DFT results

orthorhombic Au8In2PbSb4Sn [Cmmm, No. 65] by PET-OMat-S (machine-learned potential) -> formation energy -0.1 eV per atom
orthorhombic Co4NbSi4TaTi2 [Pmm2, No. 25] by HSE -> formation energy -0.2 eV per atom
MgLaZn [P-62m] by MACE-MPA-0 (machine-learned potential) -> formation energy -0.3 eV per atom
ZrGeO4 [I41/amd] by SevenNet-l3i5+D3(BJ) (machine-learned potential) -> formation energy -2.6 eV per atom
orthorhombic Al6CoFeRu4 [Amm2, No. 38] by HSE (remark: not the ground state; doubtful: it includes the strain energy of another functional's geometry) -> formation energy -0.7 eV per atom
tetragonal AgAsLi2Se4 [I-42m, No. 121] by r²SCAN -> formation energy -0.6 eV per atom
monoclinic CuInPd4 [C2/m, No. 12] by LDA (remark: doubtful: it includes the strain energy of another functional's geometry) -> formation energy -0.3 eV per atom
orthorhombic Ag3Sn [Imm2, No. 44] by HSE (remark: doubtful: it includes the strain energy of another functional's geometry) -> formation energy 0.0 eV per atom [experiment: Ag3Sn (ε, Pmmn): formation enthalpy -16.7 kJ/mol, or -0.0433 eV/atom (298 K, nominal composition Ag0.744Sn0.256, tin solution calorimetry)]
K2BF6 [Cm] by r²SCAN -> formation energy -2.7 eV per atom
tetragonal BaCd2Cr4O16Sr [P-4m2, No. 115] by r2SCAN+rVV10 -> formation energy -2.1 eV per atom
orthorhombic HfS6Sn2Zr [Pmc2_1, No. 26] by PET-OMAD-S (machine-learned potential) -> formation energy -1.2 eV per atom
rhombohedral Co2FeNi2 [R3m, No. 160] by vdW-DF2 (remark: doubtful: it includes the strain energy of another functional's geometry) -> formation energy 0.1 eV per atom
In5GaAs2Sb4 [C2] by BEEF-vdW (remark: doubtful: it includes the strain energy of another functional's geometry) -> formation energy -0.1 eV per atom
ZrNiSi2 [Cmcm] by BEEF-vdW (remark: doubtful: it includes the strain energy of another functional's geometry) -> formation energy -0.7 eV per atom
tetragonal Ga2GeSe [I-42d, No. 122] by vdW-DF3-opt1 -> formation energy -0.3 eV per atom
Ag4Hg2SeSI4 [Cm] by GGA-PBEsol -> formation energy -0.3 eV per atom
orthorhombic Co2RuSi3Ti3 [Amm2, No. 38] by SevenNet-0 (machine-learned potential) -> formation energy -0.8 eV per atom
monoclinic C2Ge16PbSi [Pm, No. 6] by OFR2 (remark: doubtful: it includes the strain energy of another functional's geometry) -> formation energy 0.3 eV per atom
tetragonal NdP2Rh2 [P4/nmm, No. 129] by mBEEF (remark: doubtful: the cell isn't fully relaxed) -> formation energy -1.1 eV per atom
orthorhombic Al3CoCu2Li2Zr [Amm2, No. 38] by r2SCAN+rVV10 -> formation energy -0.2 eV per atom
Zn2AlInN2O2 [Pc] by r²SCAN -> formation energy -1.3 eV per atom
orthorhombic Ge2PdPt5Si [Amm2, No. 38] by r2SCAN-L (remark: doubtful: it includes the strain energy of another functional's geometry) -> formation energy -0.4 eV per atom
monoclinic SSc2Te2 [Cm, No. 8] by PET-OMat-S+D3(BJ) (machine-learned potential) -> formation energy -1.3 eV per atom
CaPdNiP2 [I-4m2] by MS-B86bl (remark: doubtful: it includes the strain energy of another functional's geometry) -> formation energy -0.8 eV per atom